First-principles data

With GGA-PBEsol, we obtain for MnCrNb2 [Fm-3m] (uniaxially strained by +2% along [001]) (remark: without LO-TO splitting) a highest Γ-point phonon frequency of 265 cm⁻¹.

With r²SCAN, we obtain for IrMo3 [Pm-3n] (remark: without LO-TO splitting) a highest Γ-point phonon frequency of 270 cm⁻¹.

With r²SCAN, we obtain for Sc4SiSe3 [I4/mmm] (uniaxially strained by -1% along [100]) (remark: without LO-TO splitting) a highest Γ-point phonon frequency of 366 cm⁻¹.

Calculations on ordered SnSe0.5S0.25Te0.25 [Cmmm] with DFT-LDA (remark: without LO-TO splitting) yield a highest Γ-point phonon frequency of 164 cm⁻¹.

Calculations on Rb2AgRhH6 [P-3m1] (-3% biaxial strain in the (0001) plane) with r²SCAN+D3(BJ)-ATM (remark: without LO-TO splitting) yield a highest Γ-point phonon frequency of 1847 cm⁻¹.

Calculations on AlGa3NAs3 [Pm] ((001) biaxial strain, ε = -0.5%) with GGA-PBEsol (remark: without LO-TO splitting) yield a highest Γ-point phonon frequency of 516 cm⁻¹.

With MACE-MPA-0 (machine-learned potential), we obtain for W2HfN [P4/nmm] (remark: without LO-TO splitting) a highest Γ-point phonon frequency of 583 cm⁻¹.

Calculations on zirconia [Pca2_1] (+1% (010) biaxial strain, out-of-plane dimension fixed) with GGA-PBEsol (remark: without LO-TO splitting) yield a highest Γ-point phonon frequency of 701 cm⁻¹. In the lab, unstrained ZrO2 (monoclinic, P21/c) shows a highest zone-centre phonon of 757 cm⁻¹ (highest Raman-active mode, Raman spectroscopy).

Calculations on CuPd3Fe2 [P4/mmm] with r²SCAN (remark: without LO-TO splitting) yield a highest Γ-point phonon frequency of 249 cm⁻¹.

With r²SCAN+rVV10, we obtain for SnTaZrSe6 [P3m1] (remark: without LO-TO splitting) a highest Γ-point phonon frequency of 275 cm⁻¹.

With r²SCAN, we obtain for In2Ga2AsSb3 [Pmm2] (+2% biaxial strain in the (100) plane, other dimensions held) (remark: without LO-TO splitting) a highest Γ-point phonon frequency of 216 cm⁻¹.

With CHGNet 0.3.0 (machine-learned potential), we obtain for EuMg2As2 [P-3m1] ((0001) biaxial strain, ε = -1.5%) (remark: without LO-TO splitting) a highest Γ-point phonon frequency of 231 cm⁻¹.

Calculations on In2Bi2Se5 [P-3m1] with rVV10 (remark: without LO-TO splitting) yield a highest Γ-point phonon frequency of 160 cm⁻¹.

Calculations on BiAsSe [C2/m] (at a pressure of 0.5 GPa) with BEEF-vdW (remark: without LO-TO splitting) yield a highest Γ-point phonon frequency of 213 cm⁻¹.

With r²SCAN, we obtain for NbCa2N3 [C2/c] (remark: without LO-TO splitting) a highest Γ-point phonon frequency of 759 cm⁻¹.

With PET-MAD-S 1.6 (machine-learned potential), we obtain for PbGeAs2 [I-42d] (remark: doubtful: it relaxed to a cell whose proportions differ from the given one's by over 8%; without LO-TO splitting) a highest Γ-point phonon frequency of 269 cm⁻¹.